Calculated properties

According to HISS, Ni on Si's site in diamond cubic Si (Fd-3m) (net spin 0 μB at charge 0 and 1 μB at charge -1) (remark: the spin is unsure) has a generalised configuration coordinate offset ΔQ between the 0 and -1 charge states of 3.03 amu^½ Å and a maximum ionic displacement between the 0 and -1 charge states of 0.19 Å.

According to HSE06, interstitial H in monoclinic HfO2 (P21/c) (net spin 1 μB at charge 0 and 0 μB at charge -1) (remark: one charge is never the lowest (negative U)) has a generalised configuration coordinate offset ΔQ between the 0 and -1 charge states of 3.58 amu^½ Å and a maximum ionic displacement between the 0 and -1 charge states of 0.56 Å.

According to DD-r2SCAN, a zinc dopant on a silicon site (ZnSi) in α-quartz silica (P3221) (spin-polarized, total moment 1 μB at charge state +1 and 0 μB at charge state 0, not the lowest-energy structure but a metastable one at charge state +1) (remark: it has rearranged away from the named sites; the same atoms are lower as another defect) has a generalised configuration coordinate offset ΔQ between the +1 and 0 charge states of 9.72 amu^½ Å and a maximum ionic displacement between the +1 and 0 charge states of 1.05 Å.

At the HSE06 level, silver at an interstitial site (Ag_i) in 4H-silicon carbide (overall spin moment 0 μB when the defect charge is +1, 1 μB when it is 0) (remark: one charge is never the lowest (negative U)) shows a generalised configuration coordinate offset ΔQ between the +1 and 0 charge states of 8.51 amu^½ Å and a maximum ionic displacement between the +1 and 0 charge states of 0.78 Å.

At the r²SCAN level, a magnesium dopant on a silicon site (MgSi) in beta-silicon nitride (overall spin moment 1 μB when the defect charge is -1, 0 μB when it is -2) shows a generalised configuration coordinate offset ΔQ between the -1 and -2 charge states of 0.95 amu^½ Å and a maximum ionic displacement between the -1 and -2 charge states of 0.09 Å.

At the r²SCAN level, tantalum at a substitutional site (TaGe) in diamond-cubic germanium (Fd-3m) (overall spin moment 1 μB when the defect charge is 0, 2 μB when it is -1) shows a generalised configuration coordinate offset ΔQ between the 0 and -1 charge states of 1.01 amu^½ Å and a maximum ionic displacement between the 0 and -1 charge states of 0.02 Å.

According to DD-r2SCAN, a phosphorus dopant on an oxygen site (PO) in corundum (alumina) (overall spin moment 1 μB when the defect charge is 0, 0 μB when it is -1) has a generalised configuration coordinate offset ΔQ between the 0 and -1 charge states of 1.27 amu^½ Å and a maximum ionic displacement between the 0 and -1 charge states of 0.12 Å.

At the HISS level, rhodium at an interstitial site (Rh_i) in α-gallium nitride (spin-polarized, total moment 1 μB at charge state 0 and 0 μB at charge state -1, not the lowest-energy structure but a metastable one at charge state 0) shows a generalised configuration coordinate offset ΔQ between the 0 and -1 charge states of 4.49 amu^½ Å and a maximum ionic displacement between the 0 and -1 charge states of 0.35 Å.